{"formula": "CaCuMg6O8", "sg": "#123", "xc": "DFT-r2SCAN", "spontaneous magnetization [T]": 0.073, "spin polarization ratio at the Fermi level [%]": -94}
{"formula": "ScCo2SiC", "sg": "#63", "xc": "DFT-r2SCAN", "Sc 3d PDOS at EF (states/eV/Sc atom)": 0.25, "Co 3d PDOS at EF (states/eV/Co atom)": 0.44, "Si 3p PDOS at EF (states/eV/Si atom)": 0.11, "C 2p PDOS at EF (states/eV/C atom)": 0.15}
{"formula": "CaScF5", "sg": "C2/c", "xc": "DFT-r2SCAN", "absolute value of the nuclear quadrupole coupling constant of scandium [MHz]": 23.3, "highest-frequency Sc NQR line [MHz]": 4.73}
{"formula": "ZnInAsTe", "sg": "#160", "xc": "r2SCAN+rVV10 shifted to the HSE06 gap", "refractive index for 589 nm light polarised normal to the c axis": 3.45, "c-axis refractive index at 589 nm": 3.44}
{"formula": "Ir5ZnGa4", "sg": "#123", "xc": "DFT-r2SCAN", "σ_abs/V for a small spherical nanoparticle in water at λ = 400–700 nm [μm²/μm³]": 15, "σ_abs/V for a small spherical nanoparticle in water at λ = 700–1350 nm [μm²/μm³]": 6.5}
{"formula": "LiFeF5", "sg": "#15", "xc": "r2SCAN+U shifted to the HSE06 gap", "long-wavelength refractive index": 1.69, "high-frequency dielectric constant ε∞": 2.85, "real part of the complex refractive index at 589 nm": 1.74, "Δn (long-wavelength limit)": 0.221, "589 nm birefringence": 0.253, "Abbe coefficient": 17}
{"formula": "Rb2Zn5Sb4", "sg": "#63", "xc": "r2SCAN+rVV10", "G-modulus [GPa]": 23.6, "tensile modulus [GPa]": 59.2, "ν": 0.25, "theoretical density [g/cm³]": 5.68, "incompressibility K [GPa]": 39.5, "Ranganathan–Ostoja-Starzewski anisotropy index": 0.43}
{"formula": "Hf3Ni2Au3", "sg": "#189", "xc": "DFT-r2SCAN", "density of states at the Fermi energy including spin-orbit interaction [per eV per atom]": 0.58}